V3B4 in Immm
functional: LAK
remark: not checked against measurements
ballistic conductance per unit area across the (111) plane: 0.798 ×10¹⁵ S/m²
orientation-averaged ballistic conductance per unit area: 0.795 ×10¹⁵ S/m²

YCu2Sn2 in No. 129, relaxed using the r2SCAN functional
functional: r²SCAN with spin–orbit coupling
ballistic conductance per unit area across the (001) plane: 0.364 ×10¹⁵ S/m²
ballistic conductance per unit area across the (100) plane: 0.479 ×10¹⁵ S/m²
ballistic conductance per unit area across the (110) plane: 0.463 ×10¹⁵ S/m²
ballistic conductance per unit area across the (101) plane: 0.477 ×10¹⁵ S/m²
ballistic conductance per unit area across the (111) plane: 0.463 ×10¹⁵ S/m²

KHg2-type SrAl2, r²SCAN meta-GGA geometry, axes labelled b, c, a from longest to shortest
functional: r²SCAN with spin–orbit coupling
ballistic conductance per unit area across the (001) plane: 0.119 ×10¹⁵ S/m²
ballistic conductance per unit area across the (100) plane: 0.179 ×10¹⁵ S/m²
ballistic conductance per unit area across the (010) plane: 0.0997 ×10¹⁵ S/m²
ballistic conductance per unit area across the (110) plane: 0.165 ×10¹⁵ S/m²
ballistic conductance per unit area across the (101) plane: 0.169 ×10¹⁵ S/m²
ballistic conductance per unit area across the (011) plane: 0.115 ×10¹⁵ S/m²

La2MgNi2 in No. 127, relaxed using the r2SCAN functional
functional: r²SCAN with spin–orbit coupling
ballistic conductance per unit area across the (001) plane: 0.469 ×10¹⁵ S/m²
ballistic conductance per unit area across the (100) plane: 0.379 ×10¹⁵ S/m²
ballistic conductance per unit area across the (110) plane: 0.381 ×10¹⁵ S/m²
ballistic conductance per unit area across the (101) plane: 0.470 ×10¹⁵ S/m²
ballistic conductance per unit area across the (111) plane: 0.460 ×10¹⁵ S/m²